| Compound | Case | Functional | Remark | Lowest temperature of the ALD window (scanned from 50 to 400 °C) [°C] |
|---|---|---|---|---|
| thermal ALD of Ir on Ir(111) from Ir(CH2CHCH2)3, then O2, then CH3OH | doses: 10 Pa for 2 s then 100 Pa for 10 s then 100 Pa for 10 s, with 5 s purges | a mean-field microkinetic model on r²SCAN+rVV10//rev-vdW-DF2 (worse than guessing on published processes) | this model missed its lab check; the precursor already loosens a ligand as it lands; the model has no sink for the precursor's carbon, so any that stays limits growth | 225 |
| plasma-free ALD of Rh metal on Rh(111) by successive pulses of [RhCl(CO)2]2, O2 and CH3OH | doses: 10 Pa for 2 s then 100 Pa for 10 s then 100 Pa for 10 s, with 5 s purges | a mean-field microkinetic model on optB88-vdW//rev-vdW-DF2 (worse than guessing on published processes) | this model missed its lab check; the model has no sink for the precursor's carbon, so any that stays limits growth; near this end, growth may be false, as it's under a layer whose volatility is assumed | 200 |
| thermal Ru ALD on Ru(10-15) using sequential pulses of (ethylbenzene)(1,3-butadiene)Ru(0), O2 and H2 | doses: 10 Pa for 2 s then 100 Pa for 10 s then 100 Pa for 10 s, with 5 s purges, PhEt: ethylbenzene | a mean-field microkinetic model on rev-vdW-DF2 (worse than guessing on published processes) | this model missed its lab check; every site acts as a step edge in the model; the precursor already loosens a ligand as it lands; the model has no sink for the precursor's carbon, so any that stays limits growth; the precursor may go on decomposing, so the real window may end far lower; the film may be impure; by-products leave only because the model's crowding weakens their binding; the window has gaps | 50 |